DFT (r2SCAN) gives LaSc5Al4 intermetallic (P4/mmm) a V/N of 21.5 Å^3/atom.

hybrid DFT (HSE06) gives the lanthanum tantalum niobium oxide La2TaNbO8 (C2) a V/N of 13.8 Å^3/atom.

rVV10 predicts that the plutonium cobalt carbide PuCoC2 (Amm2) has a V/N of 12.6 Å^3/atom.

DFT (r2SCAN) gives the scandium copper oxide Sc3CuO (Cmcm) a V/N of 16.1 Å^3/atom.